Simulation summary

Task: estimate the r2SCAN result for C-substituted GaAlAs2 (P-4m2, 3.12% of As atoms replaced, dopant density 6.8×10²⁰ cm⁻³) (ordered alloy, periodic array of neutral dopants, at the undoped r2SCAN lattice, site symmetry mm2) (remark: not checked against measurements).
Answer: mean nearest-neighbor distance of C 2.039 Å, shortest nearest-neighbor distance of C 2.019 Å, longest nearest-neighbor distance of C 2.059 Å, displacement of C from the lattice site 0.03 Å and mean nearest-neighbor distance of the replaced atom in the undoped host 2.457 Å